Calculated properties

DFT-LDA gives Cs2SnPbSb2 in #6 a volume of 39 Å^3/atom.